reaction Ta((CH3)3CN)(N(CH3)2)3(NH2)* → Ta((CH3)3CN)(N(CH3)2)2(NH2)* + N(CH3)2* on N-terminated ε-TaN(10-11) by optB88-vdW//rev-vdW-DF2 (remark: the same calculation in rev-vdW-DF2 missed its lab check) -> activation energy from the adsorbed reactant 0.54 eV
gas-phase ion-pair formation e⁻ + CoCp(OH2) → CoCp⁻ + H2O⁺ + e⁻ by r2SCAN-D4//ωB97X-D3(BJ) (remark: not checked against measurements; a structure keeps a stray imaginary mode) -> thermochemical threshold at 0 K 12.32 eV
a-InGaZnO4 at a low density of 5.53 g/cm³, O atom (bonded to 1 In, 1 Ga and 1 Zn at 1.84 to 2.17 Å), undefected host, quenched structure no. 2 by r2SCAN with semicore states (remark: such values missed their lab check; a learned potential made the glass) -> ¹⁷O QCC (C_Q) 5.79 MHz
the reaction COOH* → CO2* + H* on Ru(0001) by rev-vdW-DF2 (remark: not checked against measurements) -> reaction energy with each species adsorbed separately -0.15 eV
solid Sn(C9H16NS2)2(C4H9)2 (C9H16NS2 has SMILES CCN(C(=S)[S-])C1CCCCC1, C4H9 has SMILES [CH2-]CCC), ordered model of a disordered molecular solid, P-1 symmetry, primitive-cell Z = 2 by r2SCAN-D4//rev-vdW-DF2 (remark: the same calculation in rev-vdW-DF2 missed its lab check on differences between like compounds) -> electronic sublimation energy (no vibrational corrections) 185.2 kJ/mol, enthalpy of sublimation at 298 K, estimated as the static sublimation energy minus 2RT 180.2 kJ/mol, D4 dispersion correction to the static sublimation energy 126.7 kJ/mol
parallel bilayer of ZrS2 on H-MoTe2 in AbA AbC stacking, atomic planes listed from the bottom, A/B/C for anions, layers strained to share one in-plane unit cell by rev-vdW-DF2 (remark: not checked against measurements; rough, as the gap is nearly or fully closed; sensitive to the choice of valence shells) -> stacking energy referenced to AbA BcA 87.80 meV per unit cell, interlayer distance between facing atomic planes 3.697 angstrom
Mn + Re system (two neutral atoms in free space), lowest-lying electronic state obtained by scalar-relativistic r2SCAN -> HOMO energy at 1.3 Å -3.57 eV, HOMO energy at 1.4 Å -3.55 eV, HOMO energy at 1.5 Å -3.57 eV, HOMO energy at 1.6 Å -3.66 eV, HOMO energy at 1.8 Å -4.02 eV, HOMO energy at 2 Å -4.04 eV
In2Hg2Sr [No. 139], relaxed using the r2SCAN functional by PBEsol + Boltzmann transport with a constant mean free path (remark: the same calculation in r2SCAN missed its lab check; a component's sign depends on the scattering that is assumed) -> weak-field ordinary Hall coefficient at 295 K with the magnetic field along the a axis 2.22 ×10⁻¹⁰ m³/C, low-field ordinary Hall coefficient RH at 295 K for B ∥ c 0.926 ×10⁻¹⁰ m³/C, directional mean of the ordinary Hall coefficient for ωcτ ≪ 1 at 295 K (RH < 0 for electrons) 1.79 ×10⁻¹⁰ m³/C
Ta2Si [I4/mcm], (100) top surface, current in that plane and perpendicular to [001], single crystal with fully diffuse surfaces by r2SCAN + a Boltzmann size-effect model (remark: not checked against measurements; its bulk resistivity comes from a calculation that missed its lab check) -> 295 K resistivity of a square nanowire, 5 nm × 5 nm cross-section 77.6 μΩ cm, 295 K resistivity of a square nanowire, 10 nm × 10 nm cross-section 60.2 μΩ cm, 295 K resistivity of a square nanowire, 20 nm × 20 nm cross-section 51.3 μΩ cm
gaseous SiHI2, name: diiodosilyl radical by CCSD(T)//ωB97X-D3(BJ) (remark: not checked against measurements) -> first vertical ionization energy 8.09 eV, EA (vertical) 1.90 eV, adiabatic electron affinity 2.80 eV, VDE (anion) 3.31 eV
Sn at the Σ5 (310)[001] symmetric tilt grain boundary in fcc Au, one solute atom per 0.54 nm² by PBEsol (remark: only its sign in r2SCAN was checked against measurements) -> effect of solute on work of separation, per solute atom, Rice-Wang (positive = cohesion-enhancing, negative = embrittling), ground-state solute site on either fracture surface -0.47 eV
gaseous RuHCl, name: chlorohydridoruthenium by binary-encounter-Bethe (BEB) theory on Hartree-Fock orbitals with an ωB97M-V threshold (remark: not checked against measurements; Hartree-Fock's electronic state may differ from DFT's; a ground state's spin is unsure) -> Maxwellian EII rate coefficient at kT_e = 2 eV 2e-16 m³/s, Maxwellian EII rate coefficient at kT_e = 3 eV 1.8e-15 m³/s, Maxwellian EII rate coefficient at kT_e = 5 eV 1.2e-14 m³/s, Maxwellian EII rate coefficient at kT_e = 10 eV 6.1e-14 m³/s